Crystal, Case, Method, Remark, Result
a-SiO2 with OH coverage of 4.1 nm⁻², "C atom (in C4H11O3Si; bonded to 2 H, O and C; one of 2 alike) of the adsorbed product of the step O-Si(OEt)3* + H2O → O-Si(OH)(OEt)2* + EtOH (earlier: Si(OEt)4 binds at O-H and loses OEt as EtOH), adsorbed at a surface density of 0.69 × 10¹⁴ per cm²", HSE06 ΔSCF on r2SCAN+rVV10 geometries, "its lab check passed, but had no case like this; one small patch, and a learned potential made the glass; the surface is metastable, as it has a lower form; the product may have lower forms", "C 1s binding energy (referenced to the vacuum level of the adsorbate-free surface, calibrated to one measured line) 292.19 eV"
bare Ru(0001), "C atom (bonded to 3 H and N; one of 8 alike) of intact adsorbed Ta(NMe2)5, coverage 0.99 per nm²", RPBE ΔSCF on r2SCAN+rVV10 geometries, "its lab check passed, but had no case like this; at best metastable, as a reacted form is lower", "C 1s binding energy (referenced to the Fermi level, calibrated to one measured line) 285.42 eV"